With rev-vdW-DF2, we obtain for an ordered monolayer of the sulfonic acid C10H5F17O3S (R-SO3H → RSO3* + H*, R = 1H,1H,2H,2H-perfluorodecyl, H* on a surface anion) on bare AlN(10-10) (2.59 molecules per nm², 2 per cell) (remark: not checked against measurements) a reaction energy per molecule relative to the uncoated surface and gas-phase molecules (negative = favorable) of -5.54 eV and an areal reaction energy ΔE/A (uncoated surface and gas as reference, ΔE < 0 favorable) of -14.4 eV/nm².
Calculations on an ordered monolayer of the thiol C4H10S (R-SH → RS* + ½ H2, R = butyl) on bare TiC(100) (4.29 molecules per nm², 2 per cell) with optB88-vdW on rev-vdW-DF2 geometries (remark: not checked against measurements) yield a reaction energy per molecule relative to the uncoated surface and gas-phase molecules (negative = favorable) of -1.01 eV.
Calculations on an ordered monolayer of the carboxylic acid C11H5F17O2 (R-COOH → RCOO* + H*, R = 1H,1H,2H,2H-perfluorodecyl, H* on a surface anion) on unmodified GaN (10-10) surface (molecular coverage 2.43 nm⁻², 2 per periodic cell) with rev-vdW-DF2 (remark: not checked against measurements) yield a reaction energy per molecule relative to the uncoated surface and gas-phase molecules (negative = favorable) of -4.09 eV and an areal reaction energy ΔE/A (uncoated surface and gas as reference, ΔE < 0 favorable) of -10.0 eV/nm².
Calculations on an ordered monolayer of the aminosilane C16H34F3NSi (O-H* + R-SiMe2(NMe2) → O-SiMe2R* + HNMe2, R = 12,12,12-trifluorododecyl) on hydroxylated (0001) surface of α-Al2O3 with a bridging OH coverage of 15.3 per nm² (molecular coverage 2.56 nm⁻², 2 per periodic cell) with rev-vdW-DF2 (remark: not checked against measurements) yield a reaction energy per molecule relative to the uncoated surface and gas-phase molecules (negative = favorable) of -1.13 eV and an areal reaction energy ΔE/A (uncoated surface and gas as reference, ΔE < 0 favorable) of -2.9 eV/nm².
Calculations on an ordered monolayer of the alcohol C4H10O (R-OH → RO* + H*, R = butyl, H* on a surface anion) on bare rutile SnO2(110) (3.11 molecules per nm², 2 per cell) with rev-vdW-DF2 (remark: not checked against measurements; sensitive to the slab's thickness) yield a reaction energy per molecule relative to the uncoated surface and gas-phase molecules (negative = favorable) of -1.97 eV and an areal reaction energy ΔE/A (uncoated surface and gas as reference, ΔE < 0 favorable) of -6.1 eV/nm².
Calculations on an ordered monolayer of the phosphonic acid C8H19O3P (R-PO(OH)2 → RPO3H* + H*, R = octyl, H* on a surface anion) on bare tetragonal SrTiO3(001), TiO2-ended (molecular coverage 2.2 nm⁻², 2 per periodic cell) with optB88-vdW on rev-vdW-DF2 geometries (remark: not checked against measurements) yield a reaction energy per molecule relative to the uncoated surface and gas-phase molecules (negative = favorable) of -3.87 eV.
Calculations on an ordered monolayer of the alkene C8H8 (Si-H* + R-CH=CH2 → Si-CH2CH2R*, R = phenyl) on H-passivated Si(110) surface with one H per top-layer Si (molecular coverage 3.19 nm⁻², 2 per periodic cell) with rev-vdW-DF2 (remark: not checked against measurements) yield a reaction energy per molecule relative to the uncoated surface and gas-phase molecules (negative = favorable) of -1.56 eV and an areal reaction energy ΔE/A (uncoated surface and gas as reference, ΔE < 0 favorable) of -5.0 eV/nm².
Calculations on an ordered monolayer of the sulfonic acid C12H26O3S (R-SO3H → RSO3* + ½ H2, R = dodecyl) on Ir(111) (clean surface) (molecular coverage 3.93 nm⁻², 1 per periodic cell) with rev-vdW-DF2 (remark: not checked against measurements; a thicker slab probably binds a little more strongly) yield a reaction energy per molecule relative to the uncoated surface and gas-phase molecules (negative = favorable) of -1.90 eV and an areal reaction energy ΔE/A (uncoated surface and gas as reference, ΔE < 0 favorable) of -7.5 eV/nm².
Calculations on an ordered monolayer of the carboxylic acid C5H10O2 (R-COOH → RCOO* + ½ H2, R = butyl) on Al(111) (clean surface) (molecular coverage 3.63 nm⁻², 1 per periodic cell) with BEEF-vdW on rev-vdW-DF2 geometries (remark: not checked against measurements; a thicker slab binds a little more weakly) yield a reaction energy per molecule relative to the uncoated surface and gas-phase molecules (negative = favorable) of -1.82 eV.
Calculations on an ordered monolayer of the carboxylic acid C7H6O2 (R-COOH → RCOO* + ½ H2, R = phenyl) on Rh(111) (clean surface) (molecular coverage 4.02 nm⁻², 2 per periodic cell) with rev-vdW-DF2 (remark: not checked against measurements) yield a reaction energy per molecule relative to the uncoated surface and gas-phase molecules (negative = favorable) of -1.20 eV, an areal reaction energy ΔE/A (uncoated surface and gas as reference, ΔE < 0 favorable) of -4.8 eV/nm² and a work function of the bare surface of 5.45 eV.
Calculations on an ordered monolayer of the sulfonic acid C4H10O3S (R-SO3H → RSO3* + ½ H2, R = butyl) on Au(111) (clean surface) (molecular coverage 3.43 nm⁻², 1 per periodic cell) with rev-vdW-DF2 (remark: not checked against measurements; without the herringbone reconstruction) yield a reaction energy per molecule relative to the uncoated surface and gas-phase molecules (negative = favorable) of -0.30 eV, an areal reaction energy ΔE/A (uncoated surface and gas as reference, ΔE < 0 favorable) of -1.0 eV/nm² and a work function of the bare surface of 5.46 eV.
With optB88-vdW on rev-vdW-DF2 geometries, we obtain for an ordered monolayer of the phosphonic acid C11H23O3P (R-PO(OH)2 → RPO3H* + ½ H2, R = undec-10-enyl) on Pt(111) (clean surface) (molecular coverage 4.28 nm⁻², 2 per periodic cell) (remark: not checked against measurements) a reaction energy per molecule relative to the uncoated surface and gas-phase molecules (negative = favorable) of -2.04 eV.